MnP₄O₁₂ (Pbcn); r2SCAN+U; manganese electric field gradient (V_zz): 0.88 ×10²¹ V/m²; manganese electric field gradient (EFG) asymmetry parameter: 0.40; Mn quadrupolar coupling magnitude: 7.03 MHz; highest-frequency Mn NQR line: 2.05 MHz